formula, system, method, remark, "binding energy relative to interstitial H 3.5 Å into amorphous SiO2, bound positive, midgap Fermi level of amorphous La2O3 [eV]"
"near-interfacial V_O defect with one H atom added, a-La2O3 on a-SiO2", 0.5 Å into the amorphous La2O3 from interface 1, r2SCAN, one site in one model; not checked against measurements, 1.28